First-principles data

| Formula | Symmetry | Theory | Result |
|---|---|---|---|
| La3Ag4Au4 | Immm | r2SCAN | gold 5d occupation number per atom 9.6; DOS-weighted average of E − EF over occupied Au 5d states -4.80 eV |
| Ta4Pt2C | Fd-3m | r2SCAN | tantalum 5d occupation number per atom 3.9; DOS-weighted average of E − EF over occupied Ta 5d states -2.87 eV; platinum 5d occupation number per atom 8.8; DOS-weighted average of E − EF over occupied Pt 5d states -4.44 eV; carbon 2p occupation number per atom 3.4; DOS-weighted average of E − EF over occupied C 2p states -4.43 eV |
| FeCr2TiO6 | P1 | r2SCAN+U | iron 3d occupation number per atom 6.2; iron 3d band centre (filled states only, valence band top at zero) -3.49 eV; chromium 3d occupation number per atom 4.1; chromium 3d band centre (filled states only, valence band top at zero) -3.30 eV; titanium 3d occupation number per atom 1.9; titanium 3d band centre (filled states only, valence band top at zero) -5.09 eV |
| Y8BTe4S3 | R-3m | r2SCAN+rVV10 | yttrium 4d occupation number per atom 2.1; boron 2p occupation number per atom 2.7; DOS-weighted average of E − EF over occupied B 2p states -1.52 eV; tellurium 5s occupation number per atom 1.6; DOS-weighted average of E − EF over occupied Te 5s states -12.34 eV; tellurium 5p occupation number per atom 4.6 |
| Ba3BiAs | Cmmm | r2SCAN+rVV10 | barium 5p occupation number per atom 6.0; DOS-weighted average of E − EF over occupied Ba 5p states -14.07 eV; bismuth 6s occupation number per atom 1.8; DOS-weighted average of E − EF over occupied Bi 6s states -9.85 eV; bismuth 6p occupation number per atom 4.9; DOS-weighted average of E − EF over occupied Bi 6p states -1.34 eV |
| V2CoGa | P4/mmm | r2SCAN | gallium 4p occupation number per atom 2.7; DOS-weighted average of E − EF over occupied Ga 4p states -3.28 eV |
| Y2Rh3IrGa4 | P-4m2 | r2SCAN | yttrium 4d occupation number per atom 1.8; DOS-weighted average of E − EF over occupied Y 4d states -2.77 eV; rhodium 4d occupation number per atom 8.4; DOS-weighted average of E − EF over occupied Rh 4d states -2.61 eV; iridium 5d occupation number per atom 8.1; DOS-weighted average of E − EF over occupied Ir 5d states -2.79 eV |
| CaCuGe | P6_3/mmc | r2SCAN | copper 3d occupation number per atom 9.7; DOS-weighted average of E − EF over occupied Cu 3d states -3.04 eV; germanium 4s occupation number per atom 1.6; DOS-weighted average of E − EF over occupied Ge 4s states -8.32 eV; germanium 4p occupation number per atom 3.8; DOS-weighted average of E − EF over occupied Ge 4p states -2.01 eV |
| Ti6PdPt | Pm-3 | r2SCAN | titanium 3d occupation number per atom 2.9; DOS-weighted average of E − EF over occupied Ti 3d states -1.38 eV; palladium 4d occupation number per atom 9.1; DOS-weighted average of E − EF over occupied Pd 4d states -3.94 eV; platinum 5d occupation number per atom 8.8; DOS-weighted average of E − EF over occupied Pt 5d states -4.16 eV |
| Cs2CeU2Se6 | C2/m | r2SCAN+rVV10 | uranium 5f occupation number per atom 3.0; uranium 5f band centre (filled states only, valence band top at zero) -0.69 eV; selenium 4p occupation number per atom 4.6; selenium 4p band centre (filled states only, valence band top at zero) -2.90 eV |
| Y3Rh9GeB2 | P-3m1 | r2SCAN | germanium 4p occupation number per atom 2.7; DOS-weighted average of E − EF over occupied Ge 4p states -4.02 eV; boron 2p occupation number per atom 2.4; DOS-weighted average of E − EF over occupied B 2p states -4.56 eV |
| Y2Sc4Ni3C3 | C2/c | r2SCAN | yttrium 4d occupation number per atom 2.0; scandium 3d occupation number per atom 1.8; DOS-weighted average of E − EF over occupied Sc 3d states -2.14 eV; nickel 3d occupation number per atom 8.9; DOS-weighted average of E − EF over occupied Ni 3d states -1.64 eV; carbon 2p occupation number per atom 3.4 |
| Na3TiP3O9N | P1 | r2SCAN+U | nitrogen 2p occupation number per atom 4.4; nitrogen 2p band centre (filled states only, valence band top at zero) -6.59 eV |
| CaYMg2Au4 | R-3m | r2SCAN | yttrium 4d occupation number per atom 2.5; DOS-weighted average of E − EF over occupied Y 4d states -2.78 eV; gold 5d occupation number per atom 9.8; DOS-weighted average of E − EF over occupied Au 5d states -4.80 eV |
| MgCrRu2 | P4/mmm | r2SCAN | chromium 3d occupation number per atom 5.0; DOS-weighted average of E − EF over occupied Cr 3d states -2.61 eV; ruthenium 4d occupation number per atom 7.5; DOS-weighted average of E − EF over occupied Ru 4d states -2.50 eV |
| C9H7ClN2O2 | P-1 | r2SCAN+rVV10 | nitrogen 2p occupation number per atom 2.7; nitrogen 2p band centre (filled states only, valence band top at zero) -6.75 eV; chlorine 3p occupation number per atom 5.1; chlorine 3p band centre (filled states only, valence band top at zero) -3.61 eV |
| Ti2Co2Sn | R-3m | r2SCAN | titanium 3d occupation number per atom 3.0; DOS-weighted average of E − EF over occupied Ti 3d states -2.21 eV; cobalt 3d occupation number per atom 7.9; DOS-weighted average of E − EF over occupied Co 3d states -2.65 eV; tin 5s occupation number per atom 1.3; DOS-weighted average of E − EF over occupied Sn 5s states -9.10 eV |
| ErNiGa2 | Cmcm | r2SCAN | gallium 4p occupation number per atom 2.3; DOS-weighted average of E − EF over occupied Ga 4p states -3.03 eV |
| Ag2Mn3S6 | C2/m | r2SCAN | silver 4d occupation number per atom 9.8; DOS-weighted average of E − EF over occupied Ag 4d states -3.83 eV; manganese 3d occupation number per atom 5.2; DOS-weighted average of E − EF over occupied Mn 3d states -3.64 eV; sulfur 3p occupation number per atom 4.8; DOS-weighted average of E − EF over occupied S 3p states -3.56 eV |
| BiScSe3 | P2_1/m | r2SCAN+rVV10 | bismuth 6s occupation number per atom 2.0; bismuth 6s band centre (filled states only, valence band top at zero) -10.33 eV; bismuth 6p occupation number per atom 2.3; scandium 3d occupation number per atom 1.6; selenium 4p occupation number per atom 4.6; selenium 4p band centre (filled states only, valence band top at zero) -2.29 eV |
| Pd7Pt3 | C2/m | r2SCAN | palladium 4d occupation number per atom 9.2; DOS-weighted average of E − EF over occupied Pd 4d states -2.72 eV; platinum 5d occupation number per atom 8.9; DOS-weighted average of E − EF over occupied Pt 5d states -3.04 eV |
| Na4Ce3PaSe8 | R-3m | r2SCAN+rVV10 | cerium 5d occupation number per atom 1.8; cerium 4f occupation number per atom 1.2; DOS-weighted average of E − EF over occupied Ce 4f states -0.98 eV; protactinium 6d occupation number per atom 2.2; protactinium 5f occupation number per atom 1.9; DOS-weighted average of E − EF over occupied Pa 5f states -1.04 eV |
| ZrRhPdCu | F-43m | r2SCAN | zirconium 4d occupation number per atom 2.9; DOS-weighted average of E − EF over occupied Zr 4d states -3.33 eV; rhodium 4d occupation number per atom 8.4; DOS-weighted average of E − EF over occupied Rh 4d states -2.83 eV; palladium 4d occupation number per atom 9.2; DOS-weighted average of E − EF over occupied Pd 4d states -4.07 eV |
| C5H12N2O | C2/c | r2SCAN+rVV10 | nitrogen 2p occupation number per atom 3.2; nitrogen 2p band centre (filled states only, valence band top at zero) -4.24 eV |